Simulation summary

[r2SCAN+U] BiCoO(AsO4) (No. 2): V/N = 13.4 Å³/atom